Computed values

SrPt2ZnGa [I-4m2] was studied in r²SCAN, where its electrons per atom (filled shells, Ga 4p) equals 2.4 and its band centre from the Fermi level (filled shells, Ga 4p) equals -3.60 eV.
YAg3Sc2S6 [C2/m, #12] was studied in r²SCAN, where its field gradient Vzz (Y) equals 3.52 ×10²¹ V/m², its field gradient's asymmetry (Y) equals 0.37, its field gradient Vzz (Sc) equals -0.66 ×10²¹ V/m², its field gradient's asymmetry (Sc) equals 0.53, its quadrupole coupling size (Sc) equals 3.51 MHz and its highest NQR line (Sc) equals 0.731 MHz.
ordered YCu2Ga0.5Al1.5 [P-4m2, #115] was studied in r²SCAN (remark: metallic, and in good metals electrons carry most of the heat), where its bulk over shear modulus equals 2.46, its longitudinal sound speed equals 5.24 km/s, its transverse sound speed equals 2.69 km/s, its mean sound speed equals 3.02 km/s, its Debye temperature equals 349 K and its minimum lattice thermal conductivity equals 0.89 W/(m K).
Au4GaSn2Sb [P2/m, #10] was studied in r²SCAN (remark: elastically unstable), where its density equals 11.4 g/cm³.